Rh2NbAl in P4/mmm, no. 123; r²SCAN; average volume per atom 14 A^3/atom